Simulation summary

Compound	Space group	System	Method	Remark	Result	expt.
CN2Nb4Ta2	C2	+1% [001] uniaxial strain	PBEsol	-	density of states within about 0.2 eV of the Fermi level 0.323 states/eV per atom; energy relative to the unstrained cell 1.486 meV/atom; uniaxial stress, positive in tension 3.513 GPa	-
Si4TaTi	F222	-	r²SCAN	-	density of states within about 0.2 eV of the Fermi level 0.246 states/eV per atom	-
TaNbSiGe	Pmm2	at 1.5 GPa	LDA	-	density of states within about 0.2 eV of the Fermi level 0.379 states/eV per atom	-
rock-salt ScS	Fm-3m	-	LAK	-	density of states within about 0.2 eV of the Fermi level 0.536 states/eV per atom; mean Fermi velocity 7.309 10⁵ m/s	-
AlCoRh	P3m1	-	PBE	-	density of states within about 0.2 eV of the Fermi level 0.883 states/eV per atom; mean Fermi velocity 2.958 10⁵ m/s; spin polarisation near the Fermi level -36.68 %; largest spin moment on one atom 0.990 μB	-
L12 Pt3V	-	under biaxial strain of -0.5% in the (111) plane	PBE	-	density of states within about 0.2 eV of the Fermi level 1.121 states/eV per atom; spin polarisation near the Fermi level 72.52 %; largest spin moment on one atom 1.436 μB; energy relative to the unstrained cell 1.153 meV/atom; mean in-plane stress, positive in tension -2.400 GPa	unstrained Pt3V (phase not stated): ordered moment 1 μB (for V, 1.7 K, atomically ordered)
rhombohedral bismuth	-	-	PBEsol	doubtful: the average over energy may be far from the value at the Fermi level itself, and can even change the other way	density of states within about 0.2 eV of the Fermi level 0.083 states/eV per atom	-
AlCdCuNi	F-43m	-	r²SCAN	-	density of states within about 0.2 eV of the Fermi level 0.377 states/eV per atom; mean Fermi velocity 8.685 10⁵ m/s	-
CoMnNi6	P4/mmm	-	PBEsol	-	density of states within about 0.2 eV of the Fermi level 1.164 states/eV per atom; spin polarisation near the Fermi level -59.94 %; largest spin moment on one atom 3.120 μB	-
CCrNZr	P4/mmm	-	PBEsol	-	density of states within about 0.2 eV of the Fermi level 0.492 states/eV per atom; mean Fermi velocity 3.807 10⁵ m/s; spin polarisation near the Fermi level 43.61 %; shear modulus (Hill average) 157.1 GPa; Young's modulus (Hill average) 387.8 GPa; elastic constant C11 489.4 GPa	-
MoReSe4	P-6m2	under 6 GPa	MS2	-	density of states within about 0.2 eV of the Fermi level 0.466 states/eV per atom	-
CaCo2O6Zr	P4/mmm	-	PBEsol	doubtful	density of states within about 0.2 eV of the Fermi level 0.417 states/eV per atom	-
rock-salt zirconium monoxide	-	-	r²SCAN	-	density of states within about 0.2 eV of the Fermi level 0.488 states/eV per atom	-
HfIn	Pm-3m	-	PBEsol	-	density of states within about 0.2 eV of the Fermi level 1.258 states/eV per atom; mean Fermi velocity 3.782 10⁵ m/s	-
InGa2N2Sb	P3m1	-	r²SCAN+rVV10	-	density of states within about 0.2 eV of the Fermi level 0.208 states/eV per atom	-
PtSn2	I4/mmm	on the lattice of PtBi2	rSCAN	-	density of states within about 0.2 eV of the Fermi level 0.498 states/eV per atom; mean Fermi velocity 8.260 10⁵ m/s	-
C2Ti3	R3m	under biaxial strain of +1% in the (0001) plane	PBE	-	density of states within about 0.2 eV of the Fermi level 0.458 states/eV per atom; energy relative to the unstrained cell 3.059 meV/atom; mean in-plane stress, positive in tension 4.153 GPa	-
Y2RuMnO6	Fm-3m	-	PBE	doubtful	density of states within about 0.2 eV of the Fermi level 0.259 states/eV per atom	-
ScSe2Te2V	P-6m2	+2% (0001) biaxial strain, out-of-plane dimension fixed	PBE+D3(BJ)	-	density of states within about 0.2 eV of the Fermi level 0.567 states/eV per atom; spin polarisation near the Fermi level -23.50 %; largest spin moment on one atom 0.937 μB; energy relative to the unstrained cell 5.511 meV/atom; mean in-plane stress, positive in tension 1.938 GPa	-
molybdenum diselenide	-	2D slab	WC	doubtful	density of states within about 0.2 eV of the Fermi level 0.469 states/eV per atom	-
Fe4STe3	Pmm2	+2% biaxial strain in the (100) plane	optB88-vdW	doubtful	density of states within about 0.2 eV of the Fermi level 0.757 states/eV per atom; spin polarisation near the Fermi level -11.54 %; largest spin moment on one atom 1.996 μB	-
EuSeSrTe	R3m	-4.5% strain along [0001], no Poisson relaxation	PBE	doubtful	density of states within about 0.2 eV of the Fermi level 0.491 states/eV per atom; spin polarisation near the Fermi level 84.06 %	-
PtPd4	R-3m	-	r²SCAN	-	density of states within about 0.2 eV of the Fermi level 1.855 states/eV per atom	-
BiBrHg2	R3m	-	PBEsol+D3(BJ)	-	density of states within about 0.2 eV of the Fermi level 0.180 states/eV per atom; mean Fermi velocity 3.616 10⁵ m/s	-